According to DFT (r2SCAN), H at an interstitial site (Hᵢ) in monoclinic ordered Hf₀.₅Zr₀.₅O₂ [Pc] (ferroelectric orthorhombic phase with alternating (001) planes of Hf and Zr, q = +1) (remark: such values missed their lab check, which had only other elements) has a defect-induced change in the 3d binding energy of one zirconium atom 2.4 Å from the center of the defect (initial-state model, relative to the perfect crystal) of 0.18 eV, a defect-induced change in the 3d binding energy of one zirconium atom 2.9 Å from the center of the defect (initial-state model, relative to the perfect crystal) of 0.14 eV and a defect-induced change in the 3d binding energy of one zirconium atom 4.3 Å from the center of the defect (initial-state model, relative to the perfect crystal) of 0.18 eV.
At the DFT (r2SCAN) level, a vanadium dopant on a Zr site in monoclinic ZrO₂ [P2₁/c] (in the q = +1 charge state) (remark: such values missed their lab check, which had only other elements) shows a defect-induced change in the 3d binding energy of one zirconium atom 3.9 Å from the center of the defect (initial-state model, relative to the perfect crystal) of 0.41 eV.